| Crystal | Space group | Case | Theory | Remark | Heat of formation [eV/atom] |
|---|---|---|---|---|---|
| VSnS4 | P2/m | - | vdW-DF-cx | - | -0.77 |
| ordered GaTe0.5Se0.5 | P6_3mc, hexagonal | 2D sheet, 1 ML | LDA | doubtful: it includes the strain energy of another functional's geometry | -0.39 |
| Fe-Co-Pt-Ni compound Fe3CoPtNi | Amm2, orthorhombic | - | r²SCAN | doubtful: it includes the strain energy of another functional's geometry | -0.14 |
| Mg4S2TeSe | Pm, monoclinic | - | r²SCAN | doubtful: it includes the strain energy of another functional's geometry | -1.42 |
| In4Se3 | Pnnm | - | WC | doubtful: it includes the strain energy of another functional's geometry | -0.40 |
| ordered Sb2Se1.5Te1.5 | Cm, monoclinic | - | r2SCAN+rVV10 | doubtful: it includes the strain energy of another functional's geometry | -0.17 |
| Co-Pt-Ni-Al compound CoPtNiAl3 | Amm2, orthorhombic | - | SevenNet-l3i5 (machine-learned potential) | - | -0.74 |
| GeSb2Se2Te2 | R3m | - | PET-MAD-S 1.6 (machine-learned potential) | doubtful: it includes the strain energy of another functional's geometry | -0.13 |